Simulation summary

formula; symmetry; system; functional; remark; result; measured
fcc lanthanum trihydride(110) surface; -; 9.7 Å thick layer; PBE; doubtful: it includes the strain energy of another functional's geometry; surface energy 0.74 J/m2; -
Na₄ZrCO₆(100) surface; C2, #5; 4.7 Å thick layer; HSE06@PBE; -; calculated band gap 3.93 eV; -
SnSi₂GeO₈; Pmmm, #47; -; MACE-MPA-0 (machine-learned potential); doubtful: the cell and its end members may not have kept one structure; energy of mixing from SnSi3O8 and SnGe3O8 in the Pmmm structure 36.19 meV/atom; -
AlCu; R-3m; (11-20) surface, 4.1 Å film; PBEsol; -; surface energy 1.47 J/m2; -
FePtNi(11-20) surface; P3m1, #156; 6.6 Å thick layer; PBEsol; -; work function 4.75 eV; -
CuAu₂; C2/c, #15; -; PBEsol; -; calculated band gap 0.00 eV; -
niobium gallium carbide MAX phase; P6₃/mmc, #194; -; PBEsol; -; density of states within about 0.4 eV of the Fermi level 0.395 states/eV per atom; -
hcp Li; P63/mmc; (0001) surface, 5.1 Å film; PET-MAD-S 1.6 (machine-learned potential); -; surface energy 0.54 J/m2; -
HfMo2; Fd-3m; neutral Mo vacancy, 24-atom cell; PBEsol; -; "mean outward shift of the defect site's first shell of neighbours -0.126 Å; largest shift of a host atom 0.130 Å"; -
Co₂Pd(110) surface; I4/mmm, #139; 3.7 Å thick layer; PET-OMat-S (machine-learned potential); -; surface energy 1.94 J/m2; -
Ga2Al3Sb5; C2; (100) surface, 4.8 Å film; PBEsol; doubtful; work function 4.53 eV; -
fcc palladium; -; neutral Pd vacancy (V_Pd), 27-atom supercell; PBEsol; doubtful; density of states within about 0.4 eV of the Fermi level 1.565 states/eV per atom; -
ordered Ge₀.₅Si₀.₅O₂(100) surface; P-42₁m, #113; 8.7 Å thick layer; PBEsol; doubtful: it includes the strain energy of another functional's geometry; surface energy 1.24 J/m2; -
Cd₂ZnSeTe₂; Imm2, #44; -; PBE0@PBE; -; calculated smallest direct gap 2.176 eV; -
GeSiCSn(11-20) surface; R3m, #160; 5.7 Å thick layer; PBEsol; -; work function 4.76 eV; -
Ti₂CO(11-20) surface; R-3m, #166; 4.5 Å thick layer; PBEsol; -; surface energy 2.97 J/m2; -
hcp zirconium(0001) surface; -; 7.7 Å thick layer; optB88-vdW; -; work function 3.84 eV; Zr (P63/mmc): work function 4.12 eV (thermionic emission)
TiNbO₄(010) surface; Pnc2, #30; 4.7 Å thick layer; r2SCAN; -; net magnetic moment 0.17 μB/atom; -
ordered InTe₀.₅Se₀.₅; P6₃mc, #186; sheet, 1-layer; r²SCAN+D3(BJ); -; mean electron effective mass 0.19 m_e; -
Ti₂N₂O(010) surface; Cmc2₁, #36; 9.0 Å thick layer; PBEsol; -; electron affinity 2.65 eV; -
PtNiSi₂(110) surface; P4mm, #99; 4.6 Å thick layer; PBE; -; density of states within about 0.2 eV of the Fermi level 0.240 states/eV per atom; -
ordered Hf₀.₇₅Zr₀.₂₅O₂; I-42m, #121; neutral O monovacancy (V_O) (4-fold site), 24-atom host supercell, chemical potentials taken from the elemental phases; PBEsol; -; formation energy 6.22 eV; -
SiGe; P21; -; PBE; -; "calculated widest gap near the Fermi level 0.501 eV; calculated gap between filled and empty levels 0.501 eV"; Si0.5Ge0.5 (alloy, amorphous): optical gap 1.43 eV (film, hydrogenated a-Si,Ge:H, about 50 at.% Ge, magnetron sputtered, Tauc plot)
ordered GaSe₀.₅S₀.₅; R3m, #160; sheet, 3-layer-thick film; PBE; -; hole mass (harmonic mean over directions) 3.171 m_e; -